Al3SbAs2 (P3m1), -1.5% biaxial strain in the (0001) plane by PBEsol+D3 -> me* 0.31 m0